First-principles data

Compound & Symmetry & Theory & Shear modulus of elasticity [GPa] & Young's modulus (Y) [GPa] \\
\hline
Co16Mn8Si7As & Fm-3m & r2SCAN & 123 & 313 \\
PbF4 & I4/mmm & r2SCAN & 28 & 70 \\